Calculated properties

According to r²SCAN, Sc on Y's site in cubic Y2O3 [Ia-3] (charge 0, on the Y site with 6 O at 2.28 Å) (remark: such values missed their lab check, which had only other elements) has an initial-state Y 3d binding-energy shift from the perfect crystal (mean over 6 atoms 3.5 Å from the defect's centre) of 0.02 eV and an initial-state Y 3d binding-energy shift from the perfect crystal (mean over 3 atoms 4.0 Å from the defect's centre) of 0.02 eV.